DFT results

crystal; system; functional; remark; change in the mean O 1s − In 3d binding energy difference relative to crystalline In₂O₃ [eV]; shift in the mean binding-energy separation (O 1s minus Ga 2p) with respect to crystalline β-Ga₂O₃ [eV]; change in the mean O 1s − Zn 2p binding energy difference relative to crystalline ZnO [eV]
In-Ga-Zn oxide (amorphous, 1:1:2 metal atomic ratio); quenched structure 8, no defects; HSE06 ΔSCF on r²SCAN geometries; "such values missed their lab check; a learned potential made the glass"; 0.07; -0.35; -0.49